First-principles data

isolated neutral Rh–Te atom pair, lowest electronic state found, head-on collision, by centre-of-mass energy by scalar-relativistic ωB97M-V (remark: not checked against measurements) → r<sub>min</sub> at 1000 eV 0.715 Å, r<sub>min</sub> at 3000 eV 0.516 Å
reaction Ni(iPr-dad)2* + O* → Ni(CH3CH(CH3)NCHCHNC(CH3)CH3)(iPr-dad)* + OH* on Ni(111), iPr-dad: 1,4-diisopropyl-1,4-diazabutadiene by RPBE//rev-vdW-DF2 (remark: a lower minimum lies just before the saddle) → E<sub>a</sub> relative to separately adsorbed reactants 0.97 eV
bare (110) face of tungsten, reaction Mo(MeCp)(CO)2(NO) → O* + C8H7MoNO2* (Mo(MeCp)(CO)2(NO) = dicarbonyl(methylcyclopentadienyl)(nitrosyl)molybdenum) at a full inhibitor layer of aniline (bound by aniline → C6H6N* + ½ H2; 2.0 per nm²), less one molecule per cell,, 1.48 nm² cell, gas at 10 Pa by transition-state theory on optB88-vdW//r²SCAN+rVV10 (remark: not checked against measurements; with estimated vibrations) → log10 of the net rate per site in s⁻¹ at 150 °C, ignoring competing reactions 4.2, log10 of the net rate per site in s⁻¹ at 250 °C, ignoring competing reactions 4.2, log10 of the net rate per site in s⁻¹ at 350 °C, ignoring competing reactions 4.1
isolated neutral Ca–Nb atom pair, lowest electronic state found, spin-unrestricted by scalar-relativistic MP2 (remark: unlike r2SCAN's) → N<sub>α</sub> − N<sub>β</sub> at R = 1.6 Å 1, N<sub>α</sub> − N<sub>β</sub> at R = 1.8 Å 1
Si, As-Se pair (AsSi–SeSi), net spin 0 μB at charge +1 and 1 μB at charge 0 by HISS (remark: such values missed their lab check) → E<sub>rel</sub> (q = +1, from the q = 0 geometry) 0.03 eV, Huang-Rhys parameter for charge state +1, from the relaxed geometry of charge state 0 1.5, ħω_eff, charge state q = +1, along the +1/0 configuration coordinate 24 meV, E<sub>rel</sub> (q = 0, from the q = +1 geometry) 0.03 eV, Huang-Rhys parameter for charge state 0, from the relaxed geometry of charge state +1 1.4, ħω_eff, charge state q = 0, along the +1/0 configuration coordinate 23 meV
the reaction Nb(CH3)2* → Nb(CH3)* + CH3* on Si-terminated NbSi2(10-12) by r²SCAN+rVV10//rev-vdW-DF2 (remark: the same calculation in rev-vdW-DF2 missed its lab check; a bond is so stretched that an adsorbate may be little more than its pieces) → forward barrier E<sub>a</sub>,fwd, referenced to the adsorbed reactant 0.11 eV
Cu(111) (bare) versus SiOCH, represented by methylated amorphous SiO<sub>2</sub> with 2.8 Si–CH<sub>3</sub> and 1.4 OH per nm², initial uptake of (2,4-dimethylpentadienyl)(ethylcyclopentadienyl)ruthenium with no inhibitor, precursor at 10 Pa by transition-state theory on r²SCAN+rVV10 (no better than guessing on published processes) (remark: this method missed its lab check on sticking probabilities; first steps on ideal surfaces, not a film's selectivity; one patch of a glass that a learned potential made; the slab may have a lower form; this approach missed its lab check on selectivity; uptake on Cu(111) may be too high; uptake on SiOCH may be too low) → log10 of the uptake rate ratio of Cu(111) to SiOCH at 250 °C 7.9, log10 of the uptake rate ratio of Cu(111) to SiOCH at 350 °C 6.2
tetragonal (P42/nmc) phase of HfO<sub>2</sub> doped with Al on 12.5% of cation sites, with 3.12% of the O sites vacant for charge compensation, stress-free, one quasi-random Hf28Al4O62 cell by HSE06 (remark: the same calculation in r2SCAN+rVV10 missed its lab check; the tetragonal cell is distorted, and is tetragonal only on average) → ε<sub>r</sub>^S (static, mean) 27.8, ε<sub>min</sub>^S (static, smallest principal value) 17.8, middle eigenvalue of the static dielectric tensor at fixed strain 27.2, highest principal static relative permittivity at constant strain 38.4
a 5-atom Mo cluster on bare α-Al2O3(0001), lowest flat-lying form by r²SCAN+rVV10 (remark: the flat form isn't level) → d<sub>min</sub>(Mo-Mo) in the cluster 2.27 Å, shortest bond length to surface O 2.09 Å, cluster charge by Bader (QTAIM) partitioning 0.56 e, Hirshfeld-partitioned net spin moment on the supported cluster 1.7 μB, energy to detach the cluster from the support with its shape held frozen (positive if bound) 8.04 eV
the reaction SiF2* → SiF* + F* on Si-terminated C49-TiSi2(021) (axes a < c < b) by harmonic transition-state theory on rev-vdW-DF2 (remark: this method missed its lab check on barriers) → log₁₀ of the forward rate constant k<sub>f</sub> (s⁻¹) at 200 °C 4.9, log₁₀ of the forward rate constant k<sub>f</sub> (s⁻¹) at 300 °C 6.3, log₁₀ of the forward rate constant k<sub>f</sub> (s⁻¹) at 400 °C 7.2, 300 °C reverse rate constant per site at unit coverages, log10(k/s⁻¹) 5.2, log10 of the reactive uptake coefficient per gas-surface collision at T = 300 °C 0.0
CsCl-type IrAl(110) with a thin melt-quenched Si<sub>3</sub>N<sub>4</sub> cap, layer of 47 atoms per nm², mean of 2 samples, 101 Å² surface cell by LAK + Boltzmann transport (remark: the same calculation in r2SCAN missed its lab check on pure metals; a learned potential made the layer; a wider cell would probably scatter more) → surface diffuseness 1 − p (0 = fully specular) 0.452, dρ/d(1/t) per surface in the thick-film limit, averaged over transport directions 22.06 μΩ cm nm, Δρ·d per surface, thick-film limit, I ∥ [001] 13.74 μΩ cm nm, Δρ·d per surface, thick-film limit, I ∥ [1-10] 30.65 μΩ cm nm
clean MgO(100), C atom (bonded to H and 2 C) of intact adsorbed acetylacetone (enol), coverage 0.71 per nm² by PBEsol ΔSCF on r²SCAN+rVV10 geometries (remark: at best metastable, as a reacted form is lower; less sure, as electrons probably drifted into a level that the hole pulls down) → C 1s XPS peak position on a binding-energy scale zeroed at the adsorbate-free surface's vacuum level and calibrated with one measured line 290.01 eV
Ru impurity at the bcc-Mo Σ19(116)[1-10] STGB, one solute atom per 0.61 nm² by r2SCAN (remark: not checked against measurements) → solute segregation energy at the as-cleaved fracture surface, no redistribution to more stable sites, relative to a substitutional site in bulk Mo (negative means attraction to the surface) -1.07 eV
aqueous Si(OSiH3)(SiH3)2-SiH3, before any attack on the bond shown by the dash by ωB97M-V/SMD//B3LYP-D4 → Wiberg bond order (WBO) of the silicon–silicon bond to the leaving group 0.96, charge of the central Si in Knizia's intrinsic atomic orbital scheme 0.50 e, leaving-silicon IAO charge 0.36 e, HOMO level -9.349 eV, LUMO energy level (E<sub>LUMO</sub>, potentially a diffuse state) 0.700 eV
Al [Fm-3m, cubic], close-packed step with a triangular microfacet (type B) between (111) terraces, unreconstructed, one layer high, from the vicinal (553) surface with terraces 10.7 Å wide, for the Al atom with 7 neighbours within 3.41 Å by PBEsol → outward relaxation perpendicular to the vicinal surface relative to the bulk-terminated position -0.07 Å, mean bond-length relaxation (d − d<sub>bulk</sub>)/d<sub>bulk</sub> -1.2 %
(1,3-cyclohexadiene)(methylcyclopentadienyl)iridium adsorbed on α-cristobalite SiO2(101) with 4.9 single silanols per nm², coverage 0.61 per nm², intact by r²SCAN+rVV10 → Bader net charge on the adsorbed molecule or its fragments 0.07 e, E<sub>vac</sub>(after adsorption) − E<sub>vac</sub>(before adsorption) -0.37 eV
monoclinic HfO<sub>2</sub> [P2<sub>1</sub>/c, monoclinic], Al-H pair (Al<sub>Hf</sub>–H<sub>i</sub>), charge +1, spin 1/2, about C1 symmetry, nucleus: Hf with 7 O at 2.01 to 2.29 Å, 2.13 Å from the atom with the most spin by HSE06 (remark: a lower, rearranged state exists; the isotropic part lacks core polarization) → ¹⁷⁷Hf isotropic hyperfine parameter a<sub>iso</sub> -21.3 MHz, ¹⁷⁷Hf anisotropic hyperfine parameter b (A∥ = a + 2b) -0.73 MHz
RhCl₂ adsorbed on Rh(211) with a precoverage of 5.6 CO nm⁻², 1.07 nm² surface supercell by RPBE//rev-vdW-DF2 (remark: the same calculation in rev-vdW-DF2 missed its lab check on clean surfaces) → formation energy relative to Rh(s), HCl(g) and H<sub>2</sub>(g) -0.54 eV, ΔΔE_ads vs. clean surface (positive = weaker binding) 0.91 eV
HF<sub>2</sub>⁻-mediated Si–O bond scission in the SiO<sub>2</sub> model cluster Si(OH)<sub>3</sub>-OSi(OH)<sub>3</sub> in water, 6 further explicit waters, etchant at 1 mol/L, associative path by PBE0-D3(BJ)/SMD//B3LYP-D4 (remark: this method missed its lab check) → Gibbs free energy of activation ΔG‡ at 25 °C for the greatest climb from the reactants or any previously reached minimum 51.5 kJ/mol, common logarithm of the transition-state theory (TST) rate per bond per second in 1 molar etchant at 25 °C 3.8
interstitially incorporated O<sub>2</sub> molecule in underdense amorphous InGaZnO<sub>4</sub> (density 5.24 g cm⁻³) by HISS (remark: a learned potential made the glass; not checked against measurements, and a related check on crystals missed) → standard deviation σ of the (0/-2) transition energy level over sites adjoining voids 0.20 eV, standard deviation σ of the (0/-1) transition energy level over sites adjoining voids 0.26 eV, standard deviation σ of the (-1/-2) transition energy level over sites adjoining voids 0.35 eV
perovskite cell of 8 SrTiO<sub>3</sub> units with co-substitution of 1 Ti by Y and 1 O by F, lowest arrangement found, stress-free, space group P1, pseudocubic axes a ≤ b ≤ c by LDA (remark: the same calculation in PBEsol on the r2SCAN+rVV10 structure missed its lab check) → electronic contribution to the permittivity along a 5.60, clamped-ion permittivity along the b axis 5.55, electronic (ion-clamped) permittivity along c 5.30
the reaction 10 Al(CH3)2Cl(g) + TiF4(g) + 7/2 H2(g) → TiAl(s) + 4 Al(CH3)2F(g) + 5 Al(CH3)Cl2(g) + 7 CH4(g) by CCSD(T) with measured sublimation enthalpies and rev-vdW-DF2's formation energy of the solid → 298 K reaction enthalpy -4.88 eV
adsorbate-free Co (0001) facet, surface Co atom (bonded to 9 Co, and to C of the adsorbate; 0.1 Å above the adsorbate-free surface's top heavy atom; one of 3 alike) beside intact adsorbed benzene, coverage 1.19 per nm² by PBEsol ΔSCF on r²SCAN+rVV10 geometries (remark: its lab check passed, but had no case like this; about the mean of a spin-split line) → ΔBE(Co 2p3/2) vs. the substrate peak -0.12 eV
gaseous BrF3, name: bromine trifluoride by binary-encounter-Bethe (BEB) theory on Hartree-Fock orbitals with an ωB97M-V threshold (remark: not checked against measurements) → k<sub>ion</sub> (Maxwellian electrons, k<sub>BT</sub> = 2 eV) 2.6e-17 m³/s, k<sub>ion</sub> (Maxwellian electrons, k<sub>BT</sub> = 3 eV) 3.3e-16 m³/s, k<sub>ion</sub> (Maxwellian electrons, k<sub>BT</sub> = 5 eV) 3.3e-15 m³/s, k<sub>ion</sub> (Maxwellian electrons, k<sub>BT</sub> = 10 eV) 2.5e-14 m³/s
wurtzite AlN co-doped with Mg (16.7% of cation sites) and Ge (16.7% of cation sites), stress-free, one quasi-random Al32Mg8Ge8N48 cell, single domain by r²SCAN+rVV10 → clamped-ion contribution to the piezoelectric constant e33 -0.46 C/m², internal-strain contribution to the piezoelectric constant e33 1.80 C/m², C33 at fixed internal atomic coordinates 448 GPa
amorphous Si<sub>3</sub>N<sub>4</sub> with 4.3 NH<sub>2</sub> and 4.3 NH per 100 Å² of surface, reaction [C3H4F3S]* + MoO2Cl2 → Cl* + [C3H4F3S]MoO2Cl at a full inhibitor layer of CF3C2H4SH (bound by CF3C2H4SH + NH2* → C3H4SF3* + NH3; 3.4 per nm²), 1.16 nm² cell by HSE06-D3(BJ)//r²SCAN+rVV10 (remark: not checked against measurements; its edge-sharing tetrahedra may be unusually reactive; one patch of a glass that a learned potential made; the slab has a lower form) → reaction energy from the separated reactants to the adsorbed products -0.71 eV, overall reaction energy, separated reactants to separated products 0.32 eV
isolated neutral Sc–Br atom pair, lowest electronic state found, spin-unrestricted by scalar-relativistic CCSD(T) (remark: less sure, as one determinant describes the pair poorly; unlike r2SCAN's) → N<sub>α</sub> − N<sub>β</sub> at R = 1.1 Å 2
the reaction Mo((CH3)3CN)2(N(CH3)2)2(g) + 2 SiH4(g) → MoSi2(s) + 2 CH3C(CH2)CH3(g) + 2 CH3NCH2(g) + 6 H2(g) + N2(g) by RPBE//rev-vdW-DF2 (remark: this method missed its lab check, putting depositions too far uphill) → ΔE<sub>elec</sub> of reaction 1.22 eV, ΔG at 200 °C with each gas at 1 bar -4.77 eV, ΔG at 300 °C with each gas at 1 bar -5.84 eV, ΔG at 400 °C with each gas at 1 bar -6.92 eV
4H-SiC [P63mc], Al on Si's site next to B on Si's site, 4H polytype, charge -1, Cs symmetry, local vibrational mode: the 3rd highest of 3, mostly of atoms other than the defect's B, in a phonon gap by HSE06 at r²SCAN's lattice (remark: its lab check passed, but had no case like this) → harmonic frequency 705 cm-1
vacuum-separated ZrO<sub>2</sub> (101) slab containing 2 cation planes and constructed from the tetragonal structure (space group P42/nmc), indexed on a 3.6 × 3.6 × 5.2 Å cell, bare by r²SCAN+rVV10 (remark: the same calculation in HSE06 missed its lab check; the k-mesh can miss a band edge) → ionization energy from the bulk VBM averaged over both surfaces 7.61 eV
thermal-mode ALD of CoSi, step 1 CoH(PF<sub>3</sub>)<sub>4</sub>, step 2 Si<sub>2</sub>Cl<sub>6</sub>, step 3 H<sub>2</sub>, on the CoSi(100) growth surface with both Co and Si in the terminating layer, doses: 10 Pa for 2 s then 100 Pa for 10 s then 100 Pa for 10 s, with 5 s purges by a mean-field microkinetic model on optB88-vdW//rev-vdW-DF2 (worse than guessing on published processes) (remark: this model missed its lab check; growth from the precursor alone may be false; no growth of CoSi, with solid CoP favoured; that may be false, as this functional puts deposition too far uphill; the amount may depend on the film's assumed reach) → net growth per cycle of cobalt at a deposition temperature of 300 °C 0.082 atoms/nm², net growth per cycle of silicon at a deposition temperature of 300 °C 0.053 atoms/nm²
GaN, O at an interstitial site (O<sub>i</sub>), charge -1, spin 1/2, about Cs symmetry, nucleus: N with 4 Ga at 1.91 to 2.00 Å, 2.55 Å from the atom with the most spin by r²SCAN on HSE06 geometries (remark: this charge is never the stable one) → e²Qq/h (¹⁴N) -0.53 MHz, net spin within the atom's Voronoi cell 0.096 electrons